GGA-PBE gives carborundum (SiC) (Cm) a shortest Si nearest-neighbor distance of 1.858 Å.
GGA-PBEsol gives SiGe (Cm) a shortest Si nearest-neighbor distance of 2.356 Å.